Formula; Symmetry; System; Functional; Remark; Result
barium strontium indium iodide BaSrIn2I6; No. 146; -; LDA; -; volume per atom 44.3 Å³ per atom
CdCu2SiS2Se2; No. 5; Hg at the Cd position (Hg_Cd), sublattice concentration 1/4; HSE06; doubtful: it includes the strain energy of another functional's geometry; substitutional energy 0.97 eV
HgCsBrI2; No. 11; -; r²SCAN; -; volume per atom 46.8 Å³ per atom
RuCo3Si8; Fmmm; Au substituting for Co (site 2 of 2), 1 in 6; TM; doubtful: it includes the strain energy of another functional's geometry; substitutional energy 1.68 eV
Ta5W; Cmmm; -; TM; -; electronic density of states near the Fermi level (within about 0.4 eV) 1.109 states/eV per atom
nickel tin germanide Ni5SnGe; No. 123; Si at the Ge position (Si_Ge), sublattice concentration 1/4; HSE06; -; substitutional energy -0.70 eV
tantalum niobium tungsten carbide Ta2NbW3C6; No. 8; Mo at the W position (Mo_W) (site 2 of 3), sublattice concentration 1/6; MS-PBEl; doubtful: it includes the strain energy of another functional's geometry; substitutional energy -0.06 eV
Zr-Nb-Ag compound Zr2NbAg; -; slab model of the (110) surface, thickness ≈ 7 Å, Au substituted for the outermost Ag; rMS-RPBEl; -; electronic density of states near the Fermi level (within about 0.2 eV) 1.368 states/eV per atom
Zr-Ir-Pt compound Zr4IrPt; No. 124; neutral Pt interstitial (Pt_i), relative to the pure elements, supercell of 24 atoms; MACE-MPA-0 (machine-learned potential); -; E_form 0.35 eV
GeSi5C5Sn; No. 3; neutral missing C atom (v_C) (site 2 of 3), simulation box of 24 atoms; HSE06; -; computed gap between the highest occupied and lowest unoccupied levels 0.000 eV
Sc-Cu-Sn compound Sc3Cu4Sn2; No. 157; neutral missing Sc atom (v_Sc), simulation box of 27 atoms; HSE06; -; electronic density of states near the Fermi level (within about 0.4 eV) 0.448 states/eV per atom
copper chromium selenide Cu4CrSe4; No. 121; -; PBEsol+DMFT; doubtful: the run may have ended in a false, metastable or unconverged electronic or spin state; "maximum dynamically screened moment of a d shell in the paramagnetic state 3.040 Bohr magnetons; max. instantaneous d moment 3.447 Bohr magnetons"
chalcopyrite copper aluminum ditelluride; -; Ir at the Cu position (Ir_Cu), sublattice concentration 1/8; LDA; doubtful: it includes the strain energy of another functional's geometry; substitutional energy 2.50 eV
vanadium cadmium bromide V2CdBr6; No. 12; 2D sheet, 2L; r2SCAN+D3(BJ); not the ground state; maximum local spin moment 2.709 Bohr magnetons
Mg2HgZn2Se5; R3m; (11-20) surface, 4.1 Å film; HSE03; -; valence band maximum below the vacuum level 6.27 eV
CaH4O2BrCl; No. 8; -; PBEsol; -; "median optical excitation energy 9.255 eV; excess enthalpy over a mechanical mixture of C2/m CaH4O2Br2 and C2/m CaH4O2Cl2 1.847 meV per atom; hole effective mass m_h* harmonically averaged over directions 1.768 m₀"